Simulation summary

crystal	space group	system	method	remark	result
MgHf2Mo	P4/mmm, no. 123	-	r²SCAN	-	mean Bader charge (Mg) 1.13 e
VFeNi2	P4/mmm, no. 123	-	r2SCAN + SOC	-	orbital moments (spins along c, Fe) 0.048 μB; orbital moments (spins along c, Ni) 0.016 μB; orbital moments (spins along a, Fe) 0.046 μB
Sr12Pd6In	Im-3, no. 204	-	r²SCAN	-	quadrupole coupling size (Pd) 95.8 MHz; highest NQR line (Pd) 26.0 MHz
Tb6IrBr10	P-1, no. 2	193Ir Mössbauer parameters	r2SCAN+rVV10	-	quadrupole splitting (Ir) 7.69 mm/s; field gradient Vzz (Ir) 49.8 ×10²¹ V/m²; field gradient's asymmetry (Ir) 0.09
wurtzite ZnO	P63mc	Ta on Zn's site, in the growth that favours it most	r2SCAN with HSE06 band edges	further charges may be stable	formation energy with Fermi level in mid gap -1.07 eV
Ba2InAlTe5	Cmc2_1, no. 36	-	r2SCAN+rVV10	-	rms displacement along one axis at 298 K (Ba) 0.122 Å; rms displacement along one axis at 298 K (In) 0.132 Å; rms displacement along one axis at 298 K (Al) 0.118 Å; rms displacement along one axis at 298 K (Te) 0.123 Å
PtSi3As2	P1, no. 1	Pt vacancy defect (Vac_Pt), on the 1a site, fractional coordinates 0, 0, 0	HSE06	-	transition level above valence band (0/-1) 0.53 eV; transition level below conduction band (0/-1) 0.23 eV
Li4Ca2MgSi2N6	C2/m, no. 12	Mg vacancy defect (Vac_Mg), at the chemical potential limit most favorable to the defect	r2SCAN with HSE06 band edges	-	formation energy with Fermi level at valence band top (charge +2) 3.90 eV
rhombohedral Al2O3(01-12)/trigonal GeO2(10-11)	-	-	r2SCAN+rVV10	-	work of separation 1.90 J/m²; interface dipole -0.75 eV
SrSnS3	Pnma, no. 62	substitutional Mn impurity at the Sn site (Mn_Sn), at the chemical potential limit most favorable to the defect	r2SCAN with HSE06 band edges	further charges may be stable	formation energy with Fermi level at valence band top (charge 0) 0.62 eV
CaNi5P2	Immm, no. 71	-	r²SCAN	-	lowest plasmon 17.82 eV
Bi2GeS4	R-3m, no. 166	electron carriers	r2SCAN + SOC	The undoped crystal's own electrons and holes change the coefficient by 10 μV/K or more up to 10¹⁸ per cm³ at 600 K and up to 10¹⁹ at 900 K, and the second set's often at heavier doping and lower temperature too. Those values hang on the gap, and on giving electrons and holes the same relaxation time. r2SCAN usually makes a gap too narrow. HSE06 gives these bands a gap of 0.73 eV	Seebeck coefficient at 900 K (doping 1e+18 per cm³) -18 μV/K
In2TiO5	Pnma, no. 62	Ti vacancy defect (Vac_Ti)	HSE06	-	transition level above valence band (+4/+3) 0.53 eV
SrLa2Ga2	P4/mbm, no. 127	-	r²SCAN	-	field gradient Vzz (Ga) -1.16 ×10²¹ V/m²; field gradient's asymmetry (Ga) 0.43; quadrupole coupling size (Ga) 4.81 MHz; highest NQR line (Ga) 2.47 MHz
olivine MnPO4	-	Mn 2p, reference: ferromagnetic MnP, in space group 62	r²SCAN	-	binding energy from the valence band top 639.50 eV; binding energy shift 0.80 eV; screening part of the shift 1.12 eV
Y2Mn3FeGe4	P-4m2	-	r2SCAN + SOC	-	orbital moments (spins along c, Fe) 0.065 μB; orbital moments (spins along a, Y) -0.006 μB; orbital moments (spins along a, Fe) 0.062 μB
YRhPt4	Cmmm, no. 65	-	r²SCAN	-	field gradient Vzz (Rh) -0.64 ×10²¹ V/m²; field gradient's asymmetry (Rh) 0.36
KCu4AsS4	P21	on the r2SCAN structure	G0W0 and the Wannier-Mott model, for the lowest exciton, which may be dark or indirect	with the binding by the Wannier–Mott model	calculated optical gap 2.14 eV
Mn3FeN	Pm-3m	-	r2SCAN + SOC	-	magnetic anisotropy constant -1.17 MJ/m³; magnetic anisotropy energy -0.11 meV per magnetic atom
SrAl12O19	P63/mmc	electrons	HSE06 + SOC	-	Seebeck coefficient at 900 K (doping 1e+18 per cm³) -530 μV/K; Seebeck coefficient at 900 K (doping 1e+19 per cm³) -333 μV/K; Seebeck coefficient at 900 K (doping 1e+20 per cm³) -151 μV/K
BaAu2O4	I41/a	Y on Ba's site, in equilibrium with the phases into which the crystal would decompose	r2SCAN with HSE06 band edges	further charges may be stable	formation energy with Fermi level in mid gap 1.61 eV
Ni2Pt9In	P4/mmm, no. 123	-	r2SCAN + SOC	-	orbital moments (spins along c, Ni) 0.027 μB; orbital moments (spins along a, Ni) 0.025 μB
ordered Mg0.5Hg0.5S	Pna2_1, no. 33	-	r²SCAN	-	rms displacement at 298 K (Mg, a) 0.121 Å; rms displacement at 298 K (Mg, b) 0.122 Å; rms displacement at 298 K (Mg, c) 0.125 Å; rms displacement at 298 K (Hg, a) 0.163 Å; rms displacement at 298 K (Hg, b) 0.163 Å; rms displacement at 298 K (Hg, c) 0.164 Å
Ba2Zn2O2TeSe	P3m1, no. 156	-	r²SCAN	-	hole polaron mass 1.4 m_e